We ran DFT-r2SCAN on neutral V(Li) (site 2 of 2) in Li2CuMoWO8 (space group P1) (pure-element reservoirs, 26-atom supercell) and found that its formation enthalpy is 4.92 eV.
When neutral Ni(In) (6-fold site) in Ni3In2S2 shandite (pure-element reservoirs, 28-atom supercell) is calculated with DFT-PBE, the formation enthalpy is 2.06 eV.
When a neutral Hf-on-Zr antisite in HfZrMo2Si2 (space group Pmc21) (24-atom cell, from the pure elements) is calculated with DFT-PBEsol, the formation enthalpy is 0.08 eV.
When a neutral native vanadium interstitial in Bi3V3N8 (space group Pm) (pure-element reservoirs, 28-atom supercell) is calculated with SCAN (remark: doubtful: it includes the strain energy of another functional's geometry), the formation enthalpy is -2.41 eV.
When neutral V(B) in BaB6 (space group R-3m) ((111) biaxial strain ε = +3%, 28-atom cell, Ba-rich limit) is calculated with revPBE (remark: doubtful: it includes the strain energy of another functional's geometry), the formation enthalpy is 4.00 eV.
When neutral V(Ce) in CeNiAs (space group P6_3/mmc) (pure-element reservoirs, 24-atom supercell) is calculated with MACE-MPA-0 (machine-learned potential), the formation enthalpy is 3.37 eV.
We ran DFT-r2SCAN on neutral V(Al) in AlBSb2 (space group R3m) (pure-element reservoirs, 28-atom supercell) and found that its formation enthalpy is 1.06 eV.
When neutral Ir(i) in fcc Ir (pure-element reservoirs, 27-atom supercell) is calculated with SevenNet-l3i5 (machine-learned potential), the formation enthalpy is 8.68 eV.
When neutral V(Cr) in spinel FeCr2S4 (pure-element reservoirs, 28-atom supercell) is calculated with DFT-r2SCAN, the formation enthalpy is 3.27 eV.
We ran DFT-PBEsol on neutral Zr(Mo) in ZrMoN2 (space group P-6m2) (pure-element reservoirs, 36-atom supercell) and found that its formation enthalpy is -2.70 eV.
We ran DFT-PBE on neutral Si(C) (next to 1 Si and 3 W) in WSiC2 (space group P3m1) (pure-element reservoirs, 32-atom supercell) and found that its formation enthalpy is 1.49 eV.
We ran revPBE on neutral V(Si) in Li2Si (space group R-3m) (24-atom cell, Si-rich growth conditions) (remark: doubtful: it includes the strain energy of another functional's geometry) and found that its formation enthalpy is 1.03 eV.